HfGe3O8 (P-1), P-1 order with 41% unlike pairs by DFT (PBEsol) -> configurational energy (P2 ordering taken as zero) 0.020 meV/atom